{"formula": "ordered Zr0.75Ti0.25N", "sg": "R-3m", "xc": "DFT-r2SCAN", "signed spin polarisation of the current (majority +, minority −) [%]": 0.00, "smallest principal value of the plasma frequency tensor [eV]": 6.71, "ωp (maximum over directions) [eV]": 6.94, "resistivity × mean free path (ρλ) [10⁻¹⁶ Ω m²]": 8.7, "best-axis ρλ product [10⁻¹⁶ Ω m²]": 8.6, "ρ × λ (worst-case axis) [10⁻¹⁶ Ω m²]": 8.7}
{"formula": "TiGe", "sg": "Pnma", "xc": "DFT-r2SCAN", "signed spin polarisation of the current (majority +, minority −) [%]": 0.00, "smallest principal value of the plasma frequency tensor [eV]": 1.98, "ωp (maximum over directions) [eV]": 2.06, "resistivity × mean free path (ρλ) [10⁻¹⁶ Ω m²]": 44.8, "best-axis ρλ product [10⁻¹⁶ Ω m²]": 43.7, "ρ × λ (worst-case axis) [10⁻¹⁶ Ω m²]": 45.8}
{"formula": "aluminum diboride", "sg": "P6/mmm", "xc": "DFT-r2SCAN", "signed spin polarisation of the current (majority +, minority −) [%]": 0.00, "smallest principal value of the plasma frequency tensor [eV]": 8.41, "ωp (maximum over directions) [eV]": 10.52, "resistivity × mean free path (ρλ) [10⁻¹⁶ Ω m²]": 9.2, "best-axis ρλ product [10⁻¹⁶ Ω m²]": 6.7, "ρ × λ (worst-case axis) [10⁻¹⁶ Ω m²]": 11.2}
{"formula": "P-Ti3AlC", "xc": "DFT-r2SCAN", "signed spin polarisation of the current (majority +, minority −) [%]": 0.00, "smallest principal value of the plasma frequency tensor [eV]": 3.14, "ωp (maximum over directions) [eV]": 3.14, "resistivity × mean free path (ρλ) [10⁻¹⁶ Ω m²]": 16.3, "best-axis ρλ product [10⁻¹⁶ Ω m²]": 16.3, "ρ × λ (worst-case axis) [10⁻¹⁶ Ω m²]": 16.3}
{"formula": "Sr2In3", "sg": "Fdd2", "xc": "DFT-r2SCAN", "signed spin polarisation of the current (majority +, minority −) [%]": 0.00, "smallest principal value of the plasma frequency tensor [eV]": 2.31, "ωp (maximum over directions) [eV]": 3.21, "resistivity × mean free path (ρλ) [10⁻¹⁶ Ω m²]": 32.8, "best-axis ρλ product [10⁻¹⁶ Ω m²]": 26.2, "ρ × λ (worst-case axis) [10⁻¹⁶ Ω m²]": 38.1}
{"formula": "SrBi2", "sg": "Cmcm", "xc": "r2SCAN+rVV10", "signed spin polarisation of the current (majority +, minority −) [%]": 0.00, "RMS Fermi velocity vF,rms [10⁵ m/s]": 9.18, "smallest principal value of the plasma frequency tensor [eV]": 1.50, "resistivity × mean free path (ρλ) [10⁻¹⁶ Ω m²]": 26.0, "best-axis ρλ product [10⁻¹⁶ Ω m²]": 18.4, "ρ × λ (worst-case axis) [10⁻¹⁶ Ω m²]": 114.6}
{"formula": "MAX-phase Ti2AlN", "xc": "DFT-r2SCAN", "signed spin polarisation of the current (majority +, minority −) [%]": 0.00, "smallest principal value of the plasma frequency tensor [eV]": 3.54, "ωp (maximum over directions) [eV]": 4.14, "resistivity × mean free path (ρλ) [10⁻¹⁶ Ω m²]": 13.8, "best-axis ρλ product [10⁻¹⁶ Ω m²]": 13.6, "ρ × λ (worst-case axis) [10⁻¹⁶ Ω m²]": 14.2}
{"formula": "ZrCoGe2", "sg": "Cmcm", "xc": "r2SCAN+rVV10", "signed spin polarisation of the current (majority +, minority −) [%]": 0.00, "RMS Fermi velocity vF,rms [10⁵ m/s]": 4.60, "smallest principal value of the plasma frequency tensor [eV]": 2.61, "resistivity × mean free path (ρλ) [10⁻¹⁶ Ω m²]": 15.0, "best-axis ρλ product [10⁻¹⁶ Ω m²]": 9.9, "ρ × λ (worst-case axis) [10⁻¹⁶ Ω m²]": 32.2}